Simulation summary

Calculations on the aqueous oxidation of the Ge-H bond of Ge(GeH3)(OH)2-H (a cluster model of germanium) by H2O2 (3 further explicit waters, etchant at 1 mol/L, one-step oxidation) with ωB97M-V/SMD//B3LYP-D4 (remark: this method missed its lab check) yield an electronic energy of the reactant complex relative to the isolated reactants of -44.4 kJ/mol and an E_elec(PC) rel. to isolated reactants of -429.4 kJ/mol.